| Crystal | Space group | System | Method | Result |
|---|---|---|---|---|
| Ir3Te4Se4 | P-1 | neutral Se interstitial, 33-atom cell | rev-vdW-DF2 | density of states within about 0.4 eV of the Fermi level 0.447 states/eV per atom |
| rhombohedral Tl$_3$SbS$_3$ | R3m | neutral vacancy on the Tl sublattice, periodic cell with 28 atoms | DFT (r2SCAN) | mean outward shift of the defect site's first shell of neighbours 0.129 Å; largest shift of a host atom 0.232 Å |